{"compound": "monoclinic HfO2", "space_group": "P21/c", "system": "As on O's site, on the O site with 4 Hf neighbours at a mean 2.20 Å, net spin 0 μB at charge +5 and 1 μB at charge +4, in a metastable form at charge +5", "method": "HISS", "remark": "it has rearranged away from the named sites; one charge is never the lowest (negative U); an unsure charge correction; this method missed its lab check", "trap level E_t − E_v (5+/4+) [eV]": 2.05, "trap depth E_c − E_t (5+/4+) [eV]": 4.53}